Simulation summary

- bare Al(111), ordered monolayer of the alkyne C12H5F17 (R-C≡CH → RCC* + ½ H2, R = 1H,1H,2H,2H-perfluorodecyl), 2.42 molecules per nm², 1 per cell: BEEF-vdW on rev-vdW-DF2 geometries (remark: not checked against measurements; a thicker slab binds a little more weakly) reaction energy per molecule relative to the uncoated surface and gas-phase molecules (negative = favorable) -1.21 eV
- Y,Nb-codoped polar orthorhombic ZrO₂ (Pca2₁) with 6.25% Y and 6.25% Nb on the cation sites, Zr₂₈Y₂Nb₂O₆₄ SQS (one configuration), (001) film strained biaxially by +2%, collective polarization reversal with role reversal of polar and spacer layers: r²SCAN+rVV10 (remark: not checked against measurements; the path passes a structure below both polar states) activation barrier for ferroelectric switching 12.6 meV per formula unit